1. scandium zinc indium oxide ScZnInO4 (space group R3m), (11-20) slab, film thickness 6.9 Å: LDA (remark: doubtful: it includes the strain energy of another functional's geometry) E_surf 1.25 J/m^2
2. tantalum hafnium niobium carbide Ta4HfNbC6 (space group Cmmm): GGA-PBE mean Hf–neighbor distance (6 nearest neighbors) 2.261 Å
3. titanium vanadium oxide TiVO4 (space group Cmmm): LDA unit-cell parameter a 6.375 Å, unit-cell parameter b 6.437 Å, unit-cell edge length c 2.849 Å, calculated density 4.625 g/cm³, average nearest-neighbour interatomic distance 1.902 Å, shortest interatomic contact 1.894 Å
4. cesium rubidium platinum chloride CsRbPtCl6 (space group F-43m): PET-OMat-S (machine-learned potential) cell volume per atom 31.4 Å3/atom